{"compound": "Mo(111) with adsorbed CH₂C(CH)N", "method": "rev-vdW-DF2", "remark": "this method missed its lab check", "formation energy referenced to gas-phase CH₄, NH₃ and H₂ [eV]": 1.86}
{"compound": "Ru(101̄1) with adsorbed CCOH", "method": "rev-vdW-DF2", "remark": "this method missed its lab check", "formation energy referenced to gas-phase CH₄, H₂O and H₂ [eV]": 2.03}
{"compound": "CH₃CCH₂(ads) on Al₃Ti(110) with Al termination", "method": "optB88-vdW//rev-vdW-DF2", "remark": "the same calculation in rev-vdW-DF2 missed its lab check", "ΔE_form (ref. CH₄(g) and H₂(g)) [eV]": 2.78}
{"compound": "molecular N₂ at an interstitial site in a-Ga-Zn-O (Ga:Zn atomic ratio 1:2)", "system": "relative to gas-phase N₂ with the Fermi level at the bottom of the conduction band, in the configuration beside a void that for defect charge 0 is molecular N₂, one nitrogen atom bonded to no metal and the other to zinc at 2.47 Å", "method": "r²SCAN", "remark": "a learned potential made the glass; not checked against measurements; without dispersion; one site in one model", "E_f (q = 0) [eV]": 0.65}
{"compound": "Ni(CH2CHCH2)Cp adsorbed on Ni/Si-terminated NiSi(111)", "method": "optB88-vdW//rev-vdW-DF2", "remark": "the same calculation in rev-vdW-DF2 missed its lab check", "formation energy (against Ni(CH2CHCH2)Cp(g)) [eV]": -2.04, "formation energy, ΔE_form, using solid Ni, CH₄ gas and H₂ gas as references [eV]": 7.76}
{"compound": "interstitial H near the interface of amorphous SiO2 on amorphous InGaZnO4 (model 2)", "system": "3.1 Å into the amorphous InGaZnO4 from interface 1, bonded to 1 O at charge +1, bonded to 1 Zn at charge -1, Fermi level at the VBM of amorphous InGaZnO4, against H2 molecules", "method": "r²SCAN", "remark": "one site in one model; not checked against measurements", "E_f (q = +1) [eV]": -2.17}
{"compound": "Cl-for-O substitution in amorphous In-Ga oxide with 1 In to every 1 Ga", "system": "O position with first-shell Ga at 1.88, 1.90 Å and In at 2.18 Å in the undefected host, EF at the CB minimum, (1/2)Cl₂ and (1/2)O₂ as energy references", "method": "r²SCAN", "remark": "a learned potential made the glass; not checked against measurements; one site in one model; may include the glass's own relaxation", "E_f (q = +1) [eV]": 2.13, "E_f (q = -1) [eV]": 4.12}
{"compound": "F on O's site in amorphous In-Ga-Zn oxide (In:Ga:Zn = 2:2:1)", "system": "at an O site originally bonded to Ga at 1.79 Å, In at 2.10 Å, In at 2.12 Å, Fermi level at the conduction band minimum, against ½F2 and ½O2", "method": "r²SCAN", "remark": "a learned potential made the glass; not checked against measurements; one site in one model; in a larger cell the conduction band may take its electrons", "E_f (q = -1) [eV]": 0.91}
{"compound": "Rh(cyclo[CH2CH2CHCHCH2CHCHCH])(EtCp) adsorbed on Rh(211)", "method": "RPBE//rev-vdW-DF2", "remark": "the same calculation in rev-vdW-DF2 missed its lab check; some starts fell apart, so it may be short-lived", "formation energy, ΔE_form, using solid Rh, CH₄ gas and H₂ gas as references [eV]": 17.23}
{"compound": "an O vacancy holding one H in amorphous In-Ga-Zn oxide (In:Ga:Zn = 1:3:2)", "system": "mean over sites, Fermi level at the conduction band minimum, against ½O2 and ½H2", "method": "HSE", "remark": "a learned potential made the glass; not checked against measurements", "E_f (q = +1) [eV]": 3.79}
{"compound": "adsorbed CCCCC on the Si-terminated (011) facet of IrSi (axes chosen so that b < a < c)", "method": "optB88-vdW//rev-vdW-DF2", "remark": "the same calculation in rev-vdW-DF2 missed its lab check", "ΔE_form (ref. CH₄(g) and H₂(g)) [eV]": 10.22}
{"compound": "interstitial F in amorphous In-Ga-Zn-O with an In:Ga:Zn atomic ratio of 5:1:6", "system": "fluoride site at q = -1, bond lengths F–In 2.09 Å and F–Zn 2.09 Å, EF at the CBM, referenced to ½F₂", "method": "HISS", "remark": "a learned potential made the glass; not checked against measurements; one site in one model", "E_f (q = -1) [eV]": -3.73}